Crystal	Case	Theory	Minimum Cl–Rh separation [Å]	Bader partial charge on the Cl solute [e]	Increase in normal expansion over the pure, solute-free grain boundary [Å]
Cl at the Σ3 (112)[1-10] symmetric tilt grain boundary in fcc Rh	substituting for Rh, 2.83 solute atoms per nm²	r²SCAN	2.33	-0.37	0.11